ScMgAu2Al2 (P-3m1) was studied in r2SCAN, where its worst-axis resistivity scaling figure of merit ρ_0 × λ equals 15.6 ×10⁻¹⁶ Ω m².
Within r2SCAN, ThTl (Pbcm) is found to have a worst-axis resistivity scaling figure of merit ρ_0 × λ of 72.6 ×10⁻¹⁶ Ω m².
LiCa2Si3 (Pnnm) was studied in r2SCAN, where its worst-axis resistivity scaling figure of merit ρ_0 × λ equals 675 ×10⁻¹⁶ Ω m².
ScMg2In (Cmcm) was studied in r2SCAN, where its worst-axis resistivity scaling figure of merit ρ_0 × λ equals 26.5 ×10⁻¹⁶ Ω m².